Q: What does LAK on r2SCAN geometries give for an O atom (bonded to 1 In, 1 Ga and 1 Zn at 1.84 to 2.10 Å) in amorphous InGaZnO4 (cooled at 3 K/ps) (defect-free, quenched sample 1) (remark: such values missed their lab check; a learned potential made the glass; the sign means little, as η is near 1)?
A: The ¹⁷O quadrupole coupling constant (C_Q) is -3.59 MHz.